Calculated properties

r²SCAN-L gives tetragonal AuNi2Pd9 in P4/mmm a density of states N(E) averaged over approximately E_F ± 0.4 eV of 1.366 states/eV per atom, an electron spin polarization in an energy window around E_F of -40.35 % and a highest spin magnetic moment among all atomic sites of 0.954 Bohr magnetons.